First-principles data

We ran rVV10 on BiSb3S6 (Cm) (at 1 GPa) and found that its lowest optical phonon at the zone centre (negative if imaginary) is 48.77 cm⁻¹.

When Pb2MgSnTe4 (R3m) (ε_biax = +2% in the (11-20) plane, all other strains zero) is calculated with HSE06, the lowest optical phonon at the zone centre (negative if imaginary) is 29.41 cm⁻¹.

When Ca4OS3 (Pmn21) is calculated with r2SCAN, the lowest optical phonon at the zone centre (negative if imaginary) is 44.20 cm⁻¹.

When antiperovskite Mn3PtN (Pm-3m) is calculated with SevenNet-0 (machine-learned potential) (remark: not the ground state), the lowest optical phonon at the zone centre (negative if imaginary) is 55.35 cm⁻¹.

We ran PET-OMat-S (machine-learned potential) on NbW4TiC6 (P-6m2) and found that its lowest optical phonon at the zone centre (negative if imaginary) is 57.78 cm⁻¹.

When TiVTaC3 (Imm2) is calculated with SevenNet-l3i5 (machine-learned potential), the lowest optical phonon at the zone centre (negative if imaginary) is 122.5 cm⁻¹.

When Sc2Zr2Ag (I4/mmm) is calculated with r2SCAN, the lowest optical phonon at the zone centre (negative if imaginary) is 80.37 cm⁻¹.

We ran HSE06 on Pt2AgB (P-3m1) and found that its lowest optical phonon at the zone centre (negative if imaginary) is 88.84 cm⁻¹.